Q: What does r²SCAN give for Bi4Cs2S7 (C2/m, no. 12)?
A: The net magnetization is 0.0 μ_B/atom.

Q: What does r²SCAN give for Pd3Rh2Fe7 (P-4m2, no. 115)?
A: The net magnetization is 2.0 μ_B/atom.

Task: estimate the GGA-PBE result for BaTe3 (barium tritelluride) (P63/mmc, no. 194).
Answer: net magnetization 0.0 μ_B/atom

Task: estimate the GGA-PBE result for Na3BS3 (sodium orthothioborate) (P321, no. 150).
Answer: net magnetization 0.0 μ_B/atom